{"formula": "amorphous InGaZnO4 of low density (5.24 g/cm³)", "case": "O atom (bonded to 3 Ga at 1.86 to 1.88 Å), defect-free, quenched sample 7", "xc": "LAK on r2SCAN geometries", "remark": "such values missed their lab check; a learned potential made the glass", "nuclear quadrupole coupling constant C_Q of ¹⁷O [MHz]": 6.02}